[vdW-DF-C09] Cd5STe4 (I4/mmm): enthalpy of formation = -0.31 eV/atom
[DFT-LDA] tetragonal Ruddlesden-Popper Hf2O7Sr3 (I4/mmm) (remark: doubtful: it includes the strain energy of another functional's geometry): enthalpy of formation = -3.62 eV/atom
[DFT (PBEsol)] CuInSSe (Cc): enthalpy of formation = -0.47 eV/atom
[DFT (PBEsol)] Al3B2GaSb6 (P31m): enthalpy of formation = 0.17 eV/atom
[SevenNet-l3i5+D3(BJ) (machine-learned potential)] HfZrO4 (Cmmm): enthalpy of formation = -3.46 eV/atom
[r2SCAN meta-GGA] Ru3SnC (ruthenium tin carbide) (Pm-3m): enthalpy of formation = 0.03 eV/atom
[MACE-MPA-0 (machine-learned potential)] lanthanum lutetium oxide (P6_3/mmc): enthalpy of formation = -3.70 eV/atom
[SevenNet-l3i5 (machine-learned potential)] LiBiTi2O6 (lithium bismuth titanium oxide) (P4/mmm): enthalpy of formation = -2.35 eV/atom